Computed values

Within r²SCAN, migration of boron in the plane of the coincidence interface between Ir(111) and the N-terminated (111) face of TiN (matched at 16:13 surface cells, rotated by 13.9°, TiN strained by 0.8% and 0.8%) (remark: this method missed its lab check; an idealized interface) is found to have a segregation energy from its most stable site in bulk Ir (negative if bound) of -1.68 eV.

Within PBEsol, interstitial O at the Σ27 35.4° asymmetric GB (1 -4 1)/(-11 -4 5) in fcc Ir (site ranked 1 of 123 from the most stable by a learned potential, 1.06 solute atoms per nm²) (remark: not checked against measurements) is found to have a segregation energy from its most stable site in bulk Ir (negative if bound) of -2.90 eV.

Within r²SCAN, C transport along the coincidence interface of Ir(111) with TaN(0001) of WC type, Ta-terminated (matched at 16:13 surface cells, rotated by 13.9°, TaN strained by 2.7% and 2.7%) (remark: this method missed its lab check; an idealized interface) is found to have a segregation energy from its most stable site in bulk Ir (negative if bound) of -2.22 eV.